DFT results

SnGe2S2O4 (P1) was studied in DFT (r2SCAN) (remark: doubtful), where its SnGe$_2$O$_6$–SnGe$_2$S$_6$ mixing energy (C2 endmembers as reference) equals 7.568 meV atom⁻¹.

SnGe$_2$S$_4$O$_2$ (P1) was studied in PW91 (remark: doubtful: it includes the strain energy of another functional's geometry), where its SnGe$_2$O$_6$–SnGe$_2$S$_6$ mixing energy (C2 endmembers as reference) equals 32.09 meV atom⁻¹.